First-principles data

* Li2Ca2Ta3O10 in I4/mmm, (100) surface: r²SCAN surface energy σ 1.12 J/m2
* triclinic LiAg6F12 in P-1: r²SCAN V/N 13.9 Å^3/atom
* orthorhombic K2Zn5As4 in Cmcm: r²SCAN E_form -0.45 eV per atom
* ZnBe2Se3 in Cc: perturbation theory (r2SCAN) high-frequency dielectric constant ε∞ used in the AMSET calculation 5.9